| Compound | Symmetry | Case | Theory | Result | measured |
|---|---|---|---|---|---|
| Cs2SnGeCl6 | P4/mmm | - | DFT-PBEsol | a 5.372 Å; unit-cell parameter c 10.74 Å; crystallographic density D_x 3.589 g/cm^3; average nearest-neighbour interatomic distance 2.863 Å | - |
| CsRbMn2O3 | Pnma | - | PBE+U | a 12.15 Å; b-axis length 6.429 Å; unit-cell parameter c 8.757 Å | - |
| PbSnO2Se | No. 107 | at p = 3 GPa | DFT-PBEsol | a 3.693 Å; unit-cell parameter c 12.25 Å; crystallographic density D_x 8.685 g/cm^3; average nearest-neighbour interatomic distance 2.364 Å; minimum first-shell coordination distance d_min of Sn 2.133 Å; distance from Sn to its farthest first-shell neighbor 2.133 Å | - |
| MgCdS2 | R-3m | +1.5% biaxial strain in the (0001) plane | DFT-PBE | a 3.854 Å; unit-cell parameter c 18.41 Å; crystallographic density D_x 4.224 g/cm^3; average nearest-neighbour interatomic distance 2.680 Å; minimum first-shell coordination distance d_min of Cd 2.750 Å; distance from Cd to its farthest first-shell neighbor 2.750 Å | - |
| BaCr2O4 | No. 31 | - | PBE+U | a 12.37 Å; b-axis length 5.263 Å; unit-cell parameter c 6.045 Å | - |
| WMoO6 | No. 225 | - | DFT-PBEsol | a 7.586 Å; crystallographic density D_x 5.718 g/cm^3; average nearest-neighbour interatomic distance 1.893 Å; minimum first-shell coordination distance d_min of O 1.892 Å; distance from O to its farthest first-shell neighbor 1.901 Å | - |
| LiCaGa | No. 187 | - | DFT (r2SCAN) | a 4.811 Å; unit-cell parameter c 10.45 Å; crystallographic density D_x 2.777 g/cm^3; average nearest-neighbour interatomic distance 2.927 Å; minimum first-shell coordination distance d_min of Li 2.777 Å; distance from Li to its farthest first-shell neighbor 2.794 Å | - |
| HfMoN2 | No. 187 | - | DFT-PBEsol | a 3.610 Å; unit-cell parameter c 4.384 Å; crystallographic density D_x 10.15 g/cm^3; average nearest-neighbour interatomic distance 2.084 Å | - |
| Co7Cu | C2/m | +1% uniaxial strain along [001] | DFT-PBEsol | a 7.763 Å; b-axis length 3.485 Å; unit-cell parameter c 7.049 Å; crystallographic density D_x 9.297 g/cm^3; average nearest-neighbour interatomic distance 2.442 Å; minimum first-shell coordination distance d_min of Cu 2.466 Å | - |
| Zr10SiAsSb6 | No. 162 | uniaxial strain ∥ [0001]: +2% | DFT (LDA) | a 8.476 Å; unit-cell parameter c 5.890 Å; crystallographic density D_x 7.911 g/cm^3; average nearest-neighbour interatomic distance 2.805 Å; minimum first-shell coordination distance d_min of Zr 2.653 Å; distance from Zr to its farthest first-shell neighbor 3.171 Å | - |
| delta-molybdenum mononitride | No. 186 | - | DFT-PBEsol | a 5.680 Å; unit-cell parameter c 5.616 Å; crystallographic density D_x 9.310 g/cm^3; average nearest-neighbour interatomic distance 2.130 Å | a = 5.725, c = 5.608 Å (hexagonal, N superlattice); MoN (hexagonal): density = 9.2 g/cm³ (298 K) |
| Ge3Si3N8 | No. 6 | uniaxial strain ∥ [001]: -3% | DFT-PBEsol | a 7.836 Å; b-axis length 3.007 Å; unit-cell parameter c 7.612 Å; crystallographic density D_x 4.370 g/cm^3; average nearest-neighbour interatomic distance 1.763 Å; minimum first-shell coordination distance d_min of N 1.725 Å | - |
| Ge2CO2 | No. 119 | -1% biaxial strain parallel to (001) | PBE+D3(BJ) | a 3.100 Å; unit-cell parameter c 12.59 Å; crystallographic density D_x 5.197 g/cm^3; average nearest-neighbour interatomic distance 1.840 Å; minimum first-shell coordination distance d_min of O 1.817 Å; distance from O to its farthest first-shell neighbor 1.817 Å | - |
| RuCo3GeSi3 | R3 | +0.75% biaxial strain in the (0001) plane | DFT-PBEsol | a 6.401 Å; unit-cell parameter c 7.884 Å; crystallographic density D_x 7.742 g/cm^3; average nearest-neighbour interatomic distance 2.330 Å; minimum first-shell coordination distance d_min of Si 2.317 Å; distance from Si to its farthest first-shell neighbor 2.888 Å | - |
| Hf3ZrO8 | No. 121 | uniaxial strain ∥ [001]: -2% | DFT-PBEsol | a 5.047 Å; unit-cell parameter c 10.08 Å; crystallographic density D_x 9.761 g/cm^3; average nearest-neighbour interatomic distance 2.068 Å; minimum first-shell coordination distance d_min of Hf 2.064 Å; distance from Hf to its farthest first-shell neighbor 2.068 Å | - |
| Tl2Co2Si2O7 | No. 40 | - | PBE+U | a 14.14 Å; b-axis length 10.23 Å; unit-cell parameter c 5.332 Å | - |